Calculated properties

At the B3LYP-D4/C-PCM level, the third transition state in the aqueous oxidation of the Si-As bond of Si(OH)3-AsH2 (a cluster model of arsenic-doped silicon) by peracetic acid (3 further explicit waters, etchant at 1 mol/L, multistep oxidation; at this point: Si-As breaks) shows a Si-As distance (bond to the leaving group) of 2.677 Å and a magnitude of the imaginary frequency of 97 cm-1. According to r2SCAN+rVV10, a C atom (in CO; bonded to O, and to Ru of the surface) of the adsorbed product of the step Ru(dmbd)(CO)3 → Ru(dmbd)(CO)2* + CO* (dmbd = 2,3-dimethylbutadiene) on Ru(0001) with one hcp-bound O atom per four top-layer Ru atoms (2×2 periodicity) (adsorbed at an areal density of 0.99/nm²) (remark: the product may have lower forms) has a bond length C-O of 1.15 Å, a bond length C-Ru (to the surface) of 1.88 Å and a height above the adsorbate-free surface's top heavy atom of 0.8 Å. At the ωB97M-V/SMD//B3LYP-D4 with no outer waters level, [Cu(H3SiO4)(H2O)](aq) (linear, singlet, ligand bound by 1 O, protonated at O ×3; ligand, in any protonation state: silicate) shows a HOMO energy of -9.169 eV, a LUMO energy (may be a diffuse state) of 0.444 eV, a continuum solvation energy of -148.1 kJ/mol and a dipole moment of 14.31 D. According to a collision-limit estimate on CCSD(T)//PBE0-D3(BJ), the gas-phase reaction SnH3Ph → SnH3 + Ph (remark: not checked against measurements) has a log10 of an upper bound on the high-pressure rate constant in s⁻¹ (200 °C) of -18.4, a log10 of an upper bound on the high-pressure rate constant in s⁻¹ (300 °C) of -12.1 and a log10 of an upper bound on the high-pressure rate constant in s⁻¹ (400 °C) of -7.7. According to PBE0-D3(BJ)//ωB97X-D3(BJ), the gas-phase dissociative ionization e⁻ + IrO2(OH)2 → IrO(OH)2⁺ + O + 2 e⁻ (remark: not checked against measurements) has a thermochemical threshold energy at 0 K of 12.43 eV. According to rev-vdW-DF2 with spin-orbit coupling, the BN/In2Te3 heterobilayer with polar α-In2Se3-type In2Te3 (√3×√3 on 1×1 cells, rotated by 30°, the polar layer strained to fit, as the polar layer's dipole switches from away from BN to toward it) (remark: not checked against measurements) has a change in the mean electrostatic potential at BN's atoms relative to the polar layer's of 0.766 V. At the r2SCAN level, interstitial H next to interstitial O in HfZrO4 (space group Pc) (polar orthorhombic phase, Hf and Zr in alternate (001) planes, charge +1, at a 3-fold site of O, C1 symmetry, local vibrational mode: the highest of 4, mainly a stretch of O-H) shows a harmonic wavenumber of 3622 cm-1, a harmonic wavenumber (D in place of the defect's H) of 2634 cm-1 and a harmonic wavenumber (¹⁸O in place of ¹⁶O at an O 0.97 Å from the defect's H) of 3610 cm-1. According to ωB97M-V/SMD//B3LYP-D4, the second transition state in the aqueous cleavage of the Ge-Si bond of GeF3-SiH3 (a cluster model of SiGe) by OH⁻ (3 further explicit waters, etchant at 1 mol/L, associative path; at this point: Ge-O forms, Ge-Si breaks and H transfer) has a Ge-Si Wiberg bond order (bond to the leaving group) of 0.12, an intrinsic atomic orbital charge on the central Ge of 1.83 e, an intrinsic atomic orbital charge on the leaving Si of -0.16 e and a Ge-O Wiberg bond order (forming bond) of 0.52.